Calculated properties

Formula  Symmetry  Case  Theory  Remark  Result
monoclinic ZrO2  -  oxygen-site tellurium (Te(O)), O site (3 × Zr, 2.05–2.16 Å), q = +2  r²SCAN  such values missed their lab check, which had only other elements  initial-state Zr 3d binding-energy shift from the perfect crystal (one atom 2.5 Å from the defect's centre, the lower in value of 2 sorts there) 0.10 eV; initial-state Zr 3d binding-energy shift from the perfect crystal (one atom 2.5 Å from the defect's centre, the higher in value of 2 sorts there) 0.17 eV; initial-state Zr 3d binding-energy shift from the perfect crystal (one atom 2.6 Å from the defect's centre) 0.65 eV; initial-state Zr 3d binding-energy shift from the perfect crystal (one atom 3.3 Å from the defect's centre) 0.32 eV
ordered Hf0.5Zr0.5O2  Pc  hydrogen–titanium complex (H(i)–Ti(Hf)), +1 charge state, polar o-phase, Hf and Zr ordered on alternate (001) planes  r²SCAN  such values missed their lab check, which had only other elements  initial-state Zr 3d binding-energy shift from the perfect crystal (one atom 3.1 Å from the defect's centre) 0.18 eV